MnBi2GeS6 (R3), neutral S vacancy (2-fold site), 30-atom cell, from the pure elements / r2SCAN+rVV10 (remark: not the ground state; doubtful: it includes the strain energy of another functional's geometry) / defect formation enthalpy ΔH<sub>f</sub> 0.40 eV
IrTa(1 1 0) surface (P4/mmm, no. 123), 6.0 Å film / mBEEF (remark: doubtful: it includes the strain energy of another functional's geometry) / E<sub>surf</sub> 3.16 J/m2
Cu<sub>4</sub>MgTi (F-43m, no. 216), V<sub>Mg</sub><sup>0</sup>, 24-atom cell / v2-sregTM / N(E) within ~0.4 eV of E<sub>F</sub> 0.706 states/eV per atom
Al<sub>16</sub>Ir<sub>7</sub>Ti<sub>6</sub> (Fm-3m, no. 225), O<sub>i</sub><sup>0</sup>, 29-atom cell / optB86b-vdW (remark: doubtful) / N(E) within ~0.4 eV of E<sub>F</sub> 0.484 states/eV per atom
m-GaTe, sheet, 1 layer / PBEsol+D3 / E<sub>vac</sub> − E<sub>VBM</sub> 5.04 eV; vs experimental value: GaTe (C2/m): ionisation energy = 4.95 eV
CuGa<sub>2</sub>LaPt<sub>4</sub> (R-3m, no. 166), Si<sub>Ga</sub>, 1 in 8 / LDA (remark: doubtful: it includes the strain energy of another functional's geometry) / substitution energy -0.29 eV
Ag<sub>2</sub>Al<sub>2</sub>STe<sub>3</sub> (C2, no. 5) / OFR2 / harmonic average of the effective mass of holes over crystal directions 0.325 m_0
BaPdCuGa2 (P4/nmm), (110) surface, 6.5 Å film / PET-OMat-S (machine-learned potential) / E<sub>surf</sub> 0.62 J/m2
211 MAX phase AlCTa<sub>2</sub>, In<sub>Ta</sub>, 1 in 16 / HSE06 / N(E) within ~0.4 eV of E<sub>F</sub> 0.234 states/eV per atom
LiMgPdSn-type CoFeSnTi(1 1 0) surface, 8.5 Å film / r2SCAN (remark: doubtful) / N(E) within ~0.2 eV of E<sub>F</sub> 0.584 states/eV per atom / spin polarisation near the Fermi level -3.62 % / largest local spin magnetic moment μ<sub>spin</sub> 2.931 Bohr magnetons
ZrSnSe2S2 (P-4), neutral Sn vacancy (next to 4 Se), 24-atom cell / PBEsol / theoretical max. energy gap near E<sub>F</sub> 0.566 eV / theoretical energy of the lowest unoccupied state relative to the highest occupied state 0.566 eV
Ba3ScFe2O9 (P-3m1), neutral Fe vacancy, 30-atom cell, from the pure elements / r2SCAN / defect formation enthalpy ΔH<sub>f</sub> 8.12 eV
Fe<sub>2</sub>MnNi<sub>2</sub>Pt (P4mm, no. 99) / HISS (remark: not the ground state; doubtful: the cells may be in different spin or electronic states, so their differences needn't come from the stated change) / magnetization M 2.01 μB/atom
GdMn<sub>3</sub>O<sub>12</sub>V<sub>4</sub> (Im-3, no. 204), Vac<sub>V</sub><sup>0</sup>, 40-atom cell / r2SCAN / N(E) within ~0.4 eV of E<sub>F</sub> 0.264 states/eV per atom / spin polarisation near the Fermi level 99.76 % / net magnetic moment of the simulation cell (spin only) 49 Bohr magnetons / largest local spin magnetic moment μ<sub>spin</sub> 6.782 Bohr magnetons
Ca<sub>2</sub>MgO<sub>3</sub>(0 0 1) surface (Immm, no. 71), 19.5 Å film / r2SCAN+D4 / electron affinity χ 0.96 eV
Ni<sub>4</sub>Pd<sub>4</sub>Rh, (100) film, about 8 Å thick (on the ordered crystal's own axes), with Co for the outermost Ni / PBEsol / spin polarisation near the Fermi level -56.60 % / largest local spin magnetic moment μ<sub>spin</sub> 2.100 Bohr magnetons
Cu<sub>7</sub>Ni<sub>3</sub>(1 0 0) surface (C2/m, no. 12), 12.4 Å film / r2SCAN+rVV10 / N(E) within ~0.2 eV of E<sub>F</sub> 0.635 states/eV per atom
CrH<sub>6</sub>MgRb<sub>2</sub> (P-3m1, no. 164) / SevenNet-l3i5 (machine-learned potential) / C<sub>44</sub> 8.04 GPa / largest normal-mode wavenumber at the simulation cell's Brillouin-zone center 1601 cm⁻¹ / ν (Hill average) 0.170 / polycrystalline longitudinal sound velocity 3.310 km/s / polycrystalline transverse sound velocity 2.087 km/s / Debye temperature from elastic constants 267.2 K
Ba<sub>5</sub>Cr<sub>5</sub>O<sub>14</sub> (P-3m1, no. 164), W<sub>Cr</sub> (site 3 of 3), 1 in 5 / r2SCAN (remark: not the ground state) / unit cell dimension a 5.774 Å / unit cell dimension c 12.14 Å / average bond length at the dopant site (4 nearest neighbors) 1.836 Å / volume change per atom 3.150 %
CdO<sub>8</sub>Sn<sub>7</sub> (Pmm2, no. 25), sheet, 1 layer / HSE06 (remark: doubtful) / electron affinity χ 3.60 eV
CuHfSi<sub>4</sub>Zr (Cmcm, no. 63) / MACE-MPA-0 (machine-learned potential) / average volume per atom 15.8 Å³ per atom
MnFe3Ni (R3m) / r2SCAN / magnetization M 2.54 μB/atom
Ca2RhPdSn4 (Amm2), Ag substituting for Rh, 1 in 4 / AM05 (remark: doubtful: it includes the strain energy of another functional's geometry) / substitution energy 1.07 eV
SZn (Cm, no. 8), Ge<sub>S</sub> (site 4 of 5), 1 in 20 / r2SCAN / unit cell dimension a 6.582 Å / b 3.800 Å / unit cell dimension c 15.93 Å / average bond length at the dopant site (4 nearest neighbors) 2.436 Å / volume change per atom 0.792 %
GaGePt(1 1 0) surface (F-43m, no. 216), 4.2 Å film / HSE06 / N(E) within ~0.2 eV of E<sub>F</sub> 0.301 states/eV per atom
Al<sub>2</sub>CuNi(11-20) surface (R3m, no. 160), 5.5 Å film / MACE-MPA-0 (machine-learned potential) / E<sub>surf</sub> 1.25 J/m2
Ge<sub>2</sub>Nb<sub>3</sub>(1 0 0) surface (P4/mbm, no. 127), 6.8 Å film / HSE03 / theoretical bandgap 0.00 eV
CsKAs2F8 (C2) / PBEsol / E<sub>onset</sub> (α = 10 μm⁻¹) 4.921 eV / R(589 nm) 5.453 % / index of refraction at 589 nm 1.609 / extinction coefficient k at 589 nm 0.000 / index of refraction at 193 nm 2.249 / extinction coefficient k at 193 nm 0.308
Ag<sub>6</sub>Co<sub>3</sub>Ni<sub>5</sub>Ru<sub>2</sub> (P1, no. 1) / BEEF-vdW (remark: doubtful: it includes the strain energy of another functional's geometry) / formation energy from the elements 0.35 eV/atom
TbRuGa3 (Pm-3m), Ag substituting for Ru, 1 in 6 / PBEsol / N(E) within ~0.4 eV of E<sub>F</sub> 1.242 states/eV per atom / spin polarisation near the Fermi level -68.74 % / largest local spin magnetic moment μ<sub>spin</sub> 5.876 Bohr magnetons
Mg<sub>2</sub>Pd<sub>3</sub>Zn (P4/mmm, no. 123) / r2SCAN-L / N(E) within ~0.2 eV of E<sub>F</sub> 0.294 states/eV per atom
Pt<sub>3</sub>Se<sub>4</sub>Te<sub>2</sub> (R3, no. 146), As<sub>Te</sub> (site 2 of 2), 1 in 8 / TM (remark: doubtful: it includes the strain energy of another functional's geometry) / substitution energy 0.12 eV